Formula, Space group, Case, Method, Remark, Result
In₃Se₄, No. 215, "substitutional Al impurity at the In site (Al_{In}), 16.7% Al substitution", PBEsol, -, average distance from the dopant site to its 4 nearest neighbors 2.409 Å; relative change in volume per atom -6.805 %
monoclinic In₂Ge₂O₇, -, "substitutional Re impurity at the Ge site (Re_{Ge}), 1 of 8 replaced", r2SCAN, doubtful: a label or description may not fit the structure that was computed, average distance from the dopant site to its 4 nearest neighbors 1.850 Å
HP2-SiS₂, -, "substitutional Na impurity at the Si site (Na_{Si}) (site 3 of 3), 1 of 12 replaced", HSE06, -, average distance from the dopant site to its 4 nearest neighbors 2.995 Å; relative change in volume per atom 13.68 %
Cu₂CdSnTe₄, No. 121, "substitutional Ta impurity at the Cu site (Ta_{Cu}), 1 of 8 replaced", r2SCAN, -, average distance from the dopant site to its 4 nearest neighbors 2.662 Å; relative change in volume per atom 3.029 %
Ca₂ZnO₃, No. 36, "substitutional P impurity at the O site (P_{O}) (4-fold site), 1 of 24 replaced", r2SCAN, doubtful: the result may have an error that comes from the set-up or the analysis, average distance from the dopant site to its 4 nearest neighbors 2.456 Å
La5Si3O, Fmmm, "S substituting for O, 1 in 4", r2SCAN, -, average distance from the dopant site to its 4 nearest neighbors 2.704 Å; relative change in volume per atom 1.309 %
CaCuO₂, No. 123, "substitutional Si impurity at the Cu site (Si_{Cu}), 1 of 8 replaced", r2SCAN, -, average distance from the dopant site to its 4 nearest neighbors 1.625 Å; relative change in volume per atom 6.371 %
Ag₃SbS₂Se₂, No. 5, "substitutional Br impurity at the S site (Br_{S}), 1 of 8 replaced", r2SCAN, -, average distance from the dopant site to its 4 nearest neighbors 2.907 Å; relative change in volume per atom 1.162 %
RbHgSbSe₃, No. 14, "substitutional In impurity at the Hg site (In_{Hg}), 1 of 4 replaced", r2SCAN, -, average distance from the dopant site to its 4 nearest neighbors 2.613 Å; relative change in volume per atom 0.438 %
thortveitite-type Sc₂Si₂O₇, -, "substitutional In impurity at the Si site (In_{Si}), 1 of 8 replaced", r2SCAN, -, average distance from the dopant site to its 4 nearest neighbors 2.049 Å; relative change in volume per atom 3.008 %
InGaZnO₄, No. 160, "substitutional Fe impurity at the Zn site (Fe_{Zn}), 1 of 4 replaced", r2SCAN, "doubtful: the run may have ended in a false, metastable or unconverged electronic or spin state", average distance from the dopant site to its 4 nearest neighbors 1.974 Å
tetragonal ADA (H₆AsNO₄), -, "substitutional C impurity at the N site (C_{N}), 1 of 4 replaced", r2SCAN, doubtful: the cell's symmetry or starting geometry may have kept it from a lower structure, average distance from the dopant site to its 4 nearest neighbors 1.085 Å; relative change in volume per atom 8.541 %
chalcopyrite CuInTe₂, -, "substitutional Lu impurity at the In site (Lu_{In}), 1 of 8 replaced", r2SCAN, -, average distance from the dopant site to its 4 nearest neighbors 2.887 Å; relative change in volume per atom 0.744 %
CdZn7S6Se2, Cm, "I substituting for S (site 1 of 6), 1 in 12", r2SCAN, "doubtful: the cell, or its vacuum, may be too small for this result", average distance from the dopant site to its 4 nearest neighbors 2.905 Å
CaCu₂O₃, No. 59, "substitutional Pb impurity at the Cu site (Pb_{Cu}), 1 of 16 replaced", r2SCAN, -, average distance from the dopant site to its 4 nearest neighbors 2.339 Å; relative change in volume per atom 2.343 %
La₂CuO₄, No. 64, "substitutional Nb impurity at the Cu site (Nb_{Cu}), 1 of 4 replaced", r2SCAN, -, average distance from the dopant site to its 4 nearest neighbors 1.979 Å; relative change in volume per atom 12.09 %
tetragonal BaMoO₄, -, "substitutional Au impurity at the Mo site (Au_{Mo}), 1 of 4 replaced", PBEsol, -, average distance from the dopant site to its 4 nearest neighbors 1.895 Å; relative change in volume per atom -0.549 %
Ag₂Cr₂O₇, No. 2, "substitutional W impurity at the Cr site (W_{Cr}) (site 1 of 2), 1 of 8 replaced", r2SCAN, -, average distance from the dopant site to its 4 nearest neighbors 1.795 Å
monoclinic Y₂O₃, No. 12, "substitutional Ge impurity at the O site (Ge_{O}) (site 3 of 5), 1 of 27 replaced", HSE06, doubtful: the result may have an error that comes from the set-up or the analysis, average distance from the dopant site to its 4 nearest neighbors 2.677 Å
In₃Te₄, No. 215, "substitutional Bi impurity at the In site (Bi_{In}), 1 of 12 replaced", r2SCAN, -, average distance from the dopant site to its 4 nearest neighbors 3.113 Å; relative change in volume per atom -1.479 %
HgZn₂Se₂Te, No. 156, "substitutional Fe impurity at the Zn site (Fe_{Zn}) (next to 4 Se), 1 of 8 replaced", r2SCAN, "doubtful: the run may have ended in a false, metastable or unconverged electronic or spin state", average distance from the dopant site to its 4 nearest neighbors 2.504 Å
SiO₂, No. 19, "substitutional Sn impurity at the Si site (Sn_{Si}) (site 1 of 2), 12.5% Sn substitution", r2SCAN, -, average distance from the dopant site to its 4 nearest neighbors 1.932 Å; relative change in volume per atom 4.963 %
Ag₄CdGe₂S₇, No. 9, "substitutional Sn impurity at the S site (Sn_{S}) (site 7 of 7), 1 of 14 replaced", HSE06, -, average distance from the dopant site to its 4 nearest neighbors 2.729 Å; relative change in volume per atom 0.824 %
β-CaB₂H₈, No. 84, "substitutional Ge impurity at the B site (Ge_{B}), 1 of 8 replaced", HSE06, doubtful: two programs disagree under PBEsol, average distance from the dopant site to its 4 nearest neighbors 1.613 Å